bare Pt(111), Cl atom (bonded to 3 Pt of the surface; one of 2 alike) of the adsorbed product of the step TiCl3* → TiCl2* + Cl* (earlier: TiCl4 dissociates at its bond to Cl), coverage 0.94 per nm²; r2SCAN+rVV10 (remark: the program warned about the relaxation's electronic state; the product may have lower forms); length of the shortest bond from chlorine to surface platinum 2.47 Å; distance from Cl to the farthest surface Pt atom bonded to it 2.48 Å; z − z(top heavy atom of the adsorbate-free surface) 1.8 Å